With DD-PBE0 on HSE06 geometries, we obtain for a tungsten-for-titanium substitution (WTi) in rutile O₂Ti in P4₂/mnm (charge +1, spin 1/2, about D2h symmetry, nucleus: Ti with 6 O at 1.94 to 2.00 Å, 3.6 Å from the atom with the most spin, mean of 4 alike) (remark: not checked against measurements) a quadrupole coupling eQVzz/h of ⁴⁷Ti of -16.8 MHz. Calculations on a titanium-for-hafnium substitution (TiHf) in monoclinic HfO₂ in P2₁/c (charge +1, spin 1/2, about C1 symmetry, nucleus: Ti with 7 O at 1.88 to 2.24 Å, part of the defect, 2.07 Å from the atom with the most spin) with HSE06 (remark: not checked against measurements) yield a quadrupole coupling eQVzz/h of ⁴⁷Ti of 11.4 MHz and a field-gradient asymmetry η of 0.12. Calculations on the titanium-vacancy pair (TiSi–VN) in β-N₄Si₃ (charge -3, spin 1, on the N site with 3 Si at a mean 1.74 Å, about Cs symmetry, nucleus: Ti with 3 N at 2.02 to 2.11 Å and 2 Si at 2.48 Å, part of the defect and with the most spin) with DD-PBE0 on HSE06 geometries (remark: not checked against measurements; the ground state is unsure) yield a quadrupole coupling eQVzz/h of ⁴⁷Ti of 42.2 MHz. Calculations on a titanium-for-zirconium substitution (TiZr) in monoclinic O₂Zr in P2₁/c (charge -2, spin 1, about C1 symmetry, nucleus: Ti with 7 O at 2.15 to 2.35 Å, part of the defect and with the most spin) with HSE06 (remark: not checked against measurements) yield a quadrupole coupling eQVzz/h of ⁴⁷Ti of -20.1 MHz and a field-gradient asymmetry η of 0.81.